Computed values

PBEsol on HSE06 geometries run on tetragonal germania, substitutional Cu on the Ge site, charge -1, spin 1, about D2h symmetry, nucleus: Ge with 6 O at 1.84 to 1.92 Å, 2.85 Å from the atom with the most spin, mean of 2 alike finished: quadrupole coupling eQVzz/h of ⁷³Ge = -21.8 MHz, net spin on the atom (in its Voronoi cell) = 0.001 electrons